MgEr2 (space group I4/mmm) by HISS -> density of states within about 0.2 eV of the Fermi level 0.757 states/eV per atom, spin polarisation near the Fermi level -24.01 %, largest spin moment on one atom 2.809 μB
PdSn, (110) film, about 10 Å thick by HISS (remark: doubtful) -> density of states within about 0.2 eV of the Fermi level 0.252 states/eV per atom
RbCuFCl2 (space group I4/mcm) by HSE06 -> density of states within about 0.2 eV of the Fermi level 0.148 states/eV per atom
(110) Sc2NO surface (space group C2/c), 9.5 Å film by PBEsol -> density of states within about 0.2 eV of the Fermi level 0.384 states/eV per atom
(100) HfIrGe surface (space group Pnma), 12.9 Å film by BEEF-vdW -> density of states within about 0.2 eV of the Fermi level 0.459 states/eV per atom
WTi2VO8 (space group Cmmm), (100) surface, 9.8 Å film by optPBE-vdW (remark: not the ground state) -> density of states within about 0.2 eV of the Fermi level 0.244 states/eV per atom, spin polarisation near the Fermi level 67.37 %, largest spin moment on one atom 2.163 μB
(0001) Au6GeBi2 surface (space group P-3m1), 12.3 Å film by PBEsol (remark: doubtful) -> density of states within about 0.2 eV of the Fermi level 0.342 states/eV per atom
(11-20) Nb2C surface (space group P-3m1), 7.8 Å film by BLYP -> density of states within about 0.2 eV of the Fermi level 0.638 states/eV per atom
(11-20) Hf2N surface (space group P-3m1), 14.4 Å film by PBEsol -> density of states within about 0.2 eV of the Fermi level 0.723 states/eV per atom
(11-20) LaTaSi3 surface (space group P6_3/mmc), 6.2 Å film by r2SCAN -> density of states within about 0.2 eV of the Fermi level 0.662 states/eV per atom
La2InGe (space group Amm2) by HSE06 -> density of states within about 0.2 eV of the Fermi level 0.793 states/eV per atom, mean Fermi velocity 2.846 10⁵ m/s
(10-11) Ti2In2N surface (space group R-3m), 8.1 Å film by LDA -> density of states within about 0.2 eV of the Fermi level 0.682 states/eV per atom
(010) IrNi5Zn6 surface (space group Cmmm), 12.2 Å film by HSE12s -> density of states within about 0.2 eV of the Fermi level 0.329 states/eV per atom
CoCu8 (space group I4/mmm), (100) surface, 11.3 Å film by LDA -> density of states within about 0.2 eV of the Fermi level 0.777 states/eV per atom, spin polarisation near the Fermi level -54.31 %, largest spin moment on one atom 1.170 μB
Mg2Ir3Zn6 (space group C2/m), (001) surface, 9.5 Å film by HSE06 -> density of states within about 0.2 eV of the Fermi level 0.268 states/eV per atom
RuNi2Cu (space group R3m) by BLYP -> density of states within about 0.2 eV of the Fermi level 1.327 states/eV per atom, mean Fermi velocity 2.553 10⁵ m/s, spin polarisation near the Fermi level -16.65 %, largest spin moment on one atom 0.371 μB